- Ba1 Mg2 Sb2 (space group P-3m1, #164), at 4.5 GPa: AM05 hole mass (harmonic mean over directions) 0.231 m_e